Simulation summary

## α-cristobalite SiO$_{2}$(101) surface with 4.9 single silanol groups per nm², band of the antisymmetric C-H stretch of CH2 bonded to two C (2 modes per cell) at the reacting site after the step O-H* + SiMe3(NC4H8) → O-SiMe2(NC4H8)* + CH4, in-plane cell area of 1.6 nm²
r²SCAN+rVV10 results
remark: the product may have lower forms
mean length of the stretching bonds: 1.091 Å
Cartesian force constant between the bond's two atoms (along the bond): 30.2 eV/Å²